DFT results

Formula, Symmetry, Method, Calculated band gap [eV]
Pd3AgH, Pm-3m, DFT-r2SCAN, 0.00